First-principles data

compound & case & functional & remark & result \\
\hline
pseudomorphic Mo film on Rh(110) & 3 atomic layers thick & r2SCAN+rVV10 & the slab's magnetism may be an artefact & work function 4.10 eV; shortest distance from the first layer to substrate Rh 2.62 Å; Bader charge per atom of the first layer 0.56 e; magnitude of the top layer's Hirshfeld spin moment per atom 0.12 μB; top layer's d-band centre relative to the Fermi level -0.09 eV \\
AlN in the flat-layer P6_3/mmc-type hexagonal structure (planarity imposed), with Mg on 4.17% and V on 2.08% of cation sites & zero pressure, one Al45Mg2VN48 SQS & DFT-LDA & not checked against measurements & energy relative to the wurtzite phase 148.3 meV per formula unit \\
amorphous In-Ga-Zn oxide (In:Ga:Zn = 1:2:1) & O atom (bonded to 1 In and 2 Zn at 1.90 to 2.05 Å), defect-free, quenched sample 1 & r2SCAN with semicore states & such values missed their lab check; a learned potential made the glass & quadrupole coupling C_Q of ¹⁷O 3.88 MHz \\
aqueous cleavage of the Si-Si bond of SiH(OH)-SiH2 in the ring SiH(OH)(SiH2)4 (a cluster model of amorphous silicon) by OH⁻ & with 3 extra water molecules treated explicitly, 1 mol L⁻¹ etchant, direct pathway involving no adduct & ωB97M-V/SMD//B3LYP-D4 & this method missed its lab check; a lower path may exist & Gibbs energy barrier at 25 °C (largest rise from the reactants or any minimum reached first) 75.2 kJ/mol; log10 of the Eyring rate per bond in s⁻¹ (25 °C, 1 mol/L of etchant) -0.4; log10 of the second-order Eyring rate constant per bond in L mol⁻¹ s⁻¹ (25 °C, dilute limit) 2.3 \\
HNEt2 adsorbed on bare Co(0001) & molecular adsorption, coverage 1.19 nm⁻² & r2SCAN+rVV10 & this method missed its lab check & adsorption energy (negative if bound) -1.27 eV \\
gas-phase abstraction Ir(EtCp)(cod) + OH → Ir(cyclo[C(CHCH3)CHCHCHCH])(cod) + H2O & cod: 1,5-cyclooctadiene & ωB97X-D3(BJ) & - & C-H distance (reacting bond in the first reactant) 1.10 Å; C-H Mayer bond order (reacting bond in the first reactant) 0.93; Hirshfeld charge on the Ir in the first reactant 0.19 e; Hirshfeld charge on the C at the reaction site in the first reactant -0.07 e \\
AlH2(Me-amd) adsorbed on Al-terminated RuAl(100) & Me-amd: N,N'-dimethylacetamidinate & detailed balance with unit sticking on RPBE//rev-vdW-DF2 & the same calculation in rev-vdW-DF2 missed its lab check on binding energies & log10 of the desorption rate constant in s⁻¹ (200 °C) 6.8; log10 of the desorption rate constant in s⁻¹ (300 °C) 9.1; log10 of the desorption rate constant in s⁻¹ (400 °C) 10.7 \\
aluminum nitride & As_N center, q = +1, S = 1/2, n_def = 1 × 10²⁰ cm⁻³, no scattering by free electrons or holes & PBEsol (partly with r2SCAN force constants) + T-matrix and Boltzmann transport & the same calculation in r2SCAN missed its lab check on dopants that give free carriers; the defect's scattering is probably a little low; leaves out scattering by the defect's spin or reorientation; from a small supercell, whose images affect the defect strongly; sensitive to a small gap between the defect's levels & mean phonon-defect scattering rate (2 THz) 20 ns⁻¹; mean phonon-defect scattering rate (3 THz) 440 ns⁻¹; mean phonon-defect scattering rate (4 THz) 400 ns⁻¹; mean phonon-defect scattering rate (6 THz) 170 ns⁻¹; mean phonon-defect scattering rate (8 THz) 180 ns⁻¹; mean phonon-defect scattering rate (12 THz) 160 ns⁻¹ \\